Simulation summary

r2SCAN meta-GGA gives BaZnOS (space group Cmcm) a B/G of 1.70, a longitudinal wave speed c_L of 4.73 km s⁻¹, a S-wave velocity V_S of 2.72 km s⁻¹, an average sound velocity of 3.02 km s⁻¹, a θ_Debye of 334 K and a minimum lattice thermal conductivity of 0.78 W/mK. r2SCAN meta-GGA gives YTiGe (space group P4/nmm) an unscreened intraband plasma energy of 2.79 eV, a minimum unscreened plasma energy over polarizations of 1.72 eV, a lowest plasmon energy ħω_pl of 15.46 eV, a solar absorptance at zero transmittance of 53 %, a T_vis of a 10 nm film of 26 % and an energy width ΔE of the hyperbolic window of 0.00 eV. r2SCAN+rVV10 predicts that Tl2YUS4 (space group P2/m) has a centre of gravity of the occupied U 5f states with respect to the top of the valence band of -0.72 eV, a S 3p electron count per atom (filled states) of 4.6 and a centre of gravity of the occupied S 3p states with respect to the top of the valence band of -4.08 eV. r2SCAN meta-GGA gives Ti4MnCo5 (space group P4/mmm) a volume-normalised absorption cross-section of a small spherical particle in water over 400–700 nm of 7.8 μm²/μm³ and a volume-normalised absorption cross-section of a small spherical particle in water over 700–1350 nm of 4.6 μm²/μm³.